Calculated properties

| compound | space group | method | remark | result |
|---|---|---|---|---|
| tetragonal Ca6PSbCl6 | P4/mmm | GGA-PBEsol | - | mh* (harmonic average over directions) 0.372 m₀ |
| orthorhombic PbSi2CGe2 | Imm2 | LDA | without LO-TO splitting | top zone-centre optical mode 823 cm⁻¹ |
| trigonal Rb3As5O9 | P31m | SevenNet-l3i5 (machine-learned potential) | - | shear modulus (VRH average) 5.89 GPa; Hill-averaged Young's modulus 15.46 GPa; stiffness matrix element C11 22.80 GPa; stiffness matrix element C12 11.84 GPa; stiffness matrix element C13 6.17 GPa; stiffness matrix element C33 29.63 GPa |
| PbSi2 | P3m1 | r²SCAN | - | electronic density of states near the Fermi level (within about 0.2 eV) 0.064 states/eV per atom |